Calculated properties

1. 4H-SiC(000-1) with bilayer steps and hydrogen termination, band of the bend of SiH bonded to three C (2 modes per cell) at the reacting site before the step SiH2(g) + H* → SiH3* (at a surface Si atom at a step's edge; with very narrow terraces), 2.6 nm² cell: r2SCAN+rVV10 (remark: not checked against measurements; less sure, as it couples to atoms that were held) out-of-plane IR intensity per cell 19 km/mol
2. (110)-oriented silicon with hydrogen surface termination outside the reaction site, band of the Ge-Si stretch of SiH3 bonded to Ge (mixed with the motion of the slab's own bonds; one mode per cell) at the reacting site before the step SiH3* → SiH* + H2(g) (at two bonded surface atoms (Ge-SiH3 and Ge-H)), 1.3 nm² cell: GGA-PBEsol (remark: not checked against measurements) out-of-plane IR intensity per cell 0.0 km/mol